{"compound": "Si(100)-(2×1), with one H on each dimer atom", "system": "reaction Si-H* + SiPh(OMe)3 → Si-SiPh(OMe)2* + MeOH (ligand exchange on a hydrogen-ended surface), 1.18 nm² cell", "method": "r²SCAN+rVV10", "zero-point correction to the activation barrier (from the adsorbed state) [eV]": 0.05, "zero-point correction to the transition-state energy (relative to the separated reactants) [eV]": 0.05, "zero-point correction to the adsorption energy before reaction [eV]": 0.01, "zero-point correction to the reaction energy (from the separated reactants to the separated products) [eV]": 0.03}
{"compound": "Co(0001) at a terrace loading of 1.2 Cl/nm²", "system": "etch step *Co + *Cl → CoCl(g) (the Co is an adatom, and takes Cl from the terrace), 0.84 nm² supercell", "method": "r²SCAN+rVV10", "zero-point correction to the activation barrier [eV]": -0.02}
{"compound": "hydrogen-passivated (2×1) reconstruction of the germanium (001) surface, outside the reaction site", "system": "reaction Si3H8(g) → Si2H5* + SiH3* (dissociative adsorption) at the two atoms of one dimer (bare Ge and bare Ge), 2.56 nm² supercell", "method": "r²SCAN+rVV10", "zero-point correction to the activation barrier (from the adsorbed state) [eV]": 0.02, "zero-point correction to the transition-state energy (relative to the separated reactants) [eV]": 0.04, "zero-point correction to the adsorption energy before reaction [eV]": 0.02}
{"compound": "amorphous SiO2 with 4.1 OH per nm²", "system": "etch step (*O)2SiF(OH) + HF(g) + H2O(g) → (*O)2SiF2 + H2O(g) + H2O(g) (HF replacing OH, with H2O as the proton's relay), at a site where one Si atom starts bonded to F at 1.59, O at 1.59, O at 1.61, O at 1.63 Å, 1.45 nm² cell", "method": "r²SCAN+rVV10", "remark": "one patch of a glass that a learned potential made; one site of one small amorphous model; the reference surface relaxed to a lower form; the saddle covers only part of the step; the surface is metastable, as it has a lower form", "zero-point correction to the activation barrier (from the adsorbed state) [eV]": -0.02, "zero-point correction to the transition-state energy (relative to the separated reactants) [eV]": 0.18}
{"compound": "clean (110) facet of rutile-structured TiO2", "system": "ligand transfer O* + NbF5 → O-NbF4* + F*, which hands F to a top Ti atom (originally bonded to 5 O), 1.15 nm² supercell", "method": "r²SCAN+rVV10", "remark": "sensitive to the slab's thickness", "zero-point correction to the activation barrier (from the adsorbed state) [eV]": -0.01, "zero-point correction to the transition-state energy (relative to the separated reactants) [eV]": 0.03, "zero-point correction to the adsorption energy before reaction [eV]": 0.04, "zero-point correction to the reaction energy (from the separated reactants to the product) [eV]": 0.04}
{"compound": "ScF3(100) at its fivefold site", "system": "ligand transfer F* + Hacac → acac* + HF, which hands acac to a top Sc atom (originally bonded to 5 F), 1.62 nm² cell", "method": "r²SCAN+rVV10", "zero-point correction to the activation barrier (from the adsorbed state) [eV]": -0.10, "zero-point correction to the transition-state energy (relative to the separated reactants) [eV]": -0.08, "zero-point correction to the adsorption energy before reaction [eV]": 0.03, "zero-point correction to the reaction energy (from the separated reactants to the separated products) [eV]": -0.09}
{"compound": "unpassivated Ir(111) surface", "system": "reaction HfCl4 → HfCl3* + Cl* (dissociative adsorption), 1.02 nm² supercell", "method": "r²SCAN+rVV10", "remark": "the saddle may be that of another motion", "zero-point correction to the activation barrier (from the adsorbed state) [eV]": -0.02, "zero-point correction to the transition-state energy (relative to the separated reactants) [eV]": 0.01}
{"compound": "α-AlF3(01-12) carrying one AlF3 adspecies", "system": "ligand transfer F* + Hacac → acac* + HF, which hands acac to the added Al atom (originally bonded to 5 F), 1.92 nm² supercell", "method": "r²SCAN+rVV10", "remark": "the saddle may be that of another motion", "zero-point correction to the activation barrier (from the adsorbed state) [eV]": -0.03, "zero-point correction to the transition-state energy (relative to the separated reactants) [eV]": 0.01}
{"compound": "hydroxylated (-111) surface of monoclinic HfO2, bearing 2.3 terminal and 2.3 bridging OH groups per square nanometre", "system": "reaction O-H* + Hf(OtBu)4 → O-Hf(OtBu)3* + tBuOH (first ligand exchange), 1.31 nm² supercell", "method": "r²SCAN+rVV10", "remark": "crowded by its periodic images", "zero-point correction to the activation barrier (from the adsorbed state) [eV]": -0.11, "zero-point correction to the transition-state energy (relative to the separated reactants) [eV]": -0.12}
{"compound": "NH2/H-terminated GaN(10-10), with one NH2 per surface Ga and one H per surface N", "system": "reaction NH2* + aniline → NHPh* + NH3 (surface group's replacement), 0.99 nm² supercell", "method": "r²SCAN+rVV10", "zero-point correction to the activation barrier (from the adsorbed state) [eV]": 0.02, "zero-point correction to the transition-state energy (relative to the separated reactants) [eV]": 0.04, "zero-point correction to the adsorption energy before reaction [eV]": 0.01, "zero-point correction to the reaction energy (from the separated reactants to the separated products) [eV]": -0.08}
{"compound": "AlN(10-10), with one NH2 on each top Al and one H on each top N", "system": "reaction N-H* + N-AlEt2* → (N)2AlEt* + C2H6 (later ligand exchange; following N-H* + AlEt3 → N-AlEt2* + C2H6; the grafted Al is bonded to one N and one NH2 of the surface), 0.93 nm² cell", "method": "r²SCAN+rVV10", "zero-point correction to the activation barrier [eV]": -0.12, "zero-point correction to the reaction energy (to the separated products) [eV]": -0.08}
{"compound": "Ru(0001) at a terrace loading of 4.0 F/nm²", "system": "etch step *RuF3 + *F → RuF4(g) (the Ru is an adatom, and takes F from the terrace), 1.01 nm² supercell", "method": "r²SCAN+rVV10", "remark": "a structure isn't fully relaxed", "zero-point correction to the activation barrier [eV]": -0.01}